Computed values

(001) PdNi2B surface in Cmcm, no. 63, 10.0 Å film; r2SCAN; workfunction: 4.10 eV
NbRh2Al, thin film exposing the (110) face, about 8 Å thick, with Sn for the outermost Al; r2SCAN; workfunction: 4.42 eV
RbCrVCl6, thin film exposing the (11-20) face, about 9 Å thick, with I for the outermost Cl; SOGGA; workfunction: 4.93 eV
(100) Hf2ZrN surface in Cmmm, no. 65, 7.2 Å film; N12; workfunction: 3.66 eV
(010) Sc3Mn2PdGe3 surface in Amm2, no. 38, 11.3 Å film; PBEsol (remark: not the ground state); workfunction: 3.53 eV
(100) Ti6CoCu surface in I4/mmm, no. 139, 10.5 Å film; r2SCAN; workfunction: 3.92 eV
W3Te4, thin film exposing the (10-11) face, about 14 Å thick; HSE12s; workfunction: 4.96 eV
(100) CuIn5 surface in I4/mcm, no. 140, 7.0 Å film; r²SCAN+SOC; workfunction: 4.09 eV